DFT results

When a neutral Al-on-Zn antisite defect (Al_Zn) (12-fold site) in Au₂Zn₂Al (P2/c) (calculated in a cell of 30 atoms) is calculated with PBEsol+D3(BJ), the electronic density of states near the Fermi level (within about 0.4 eV) is 0.276 states/eV per atom.

When FeCo2B (Pna21) is calculated with SCAN+rVV10, the electronic density of states near the Fermi level (within about 0.4 eV) is 0.699 states/eV per atom, the spin polarisation near the Fermi level is -59.18 % and the largest local magnetic moment (spin contribution) is 2.573 μB.

We ran HSE06 hybrid DFT on a neutral W-on-Nb antisite defect (W_Nb) in NbWGeSi₃ (P4mm) (calculated in a cell of 24 atoms) and found that its electronic density of states near the Fermi level (within about 0.4 eV) is 0.197 states/eV per atom.

When EuMgAl₃ (F222) is calculated with optB86b-vdW+U, the electronic density of states near the Fermi level (within about 0.4 eV) is 0.293 states/eV per atom, the spin polarisation near the Fermi level is 3.95 % and the largest local magnetic moment (spin contribution) is 6.730 μB.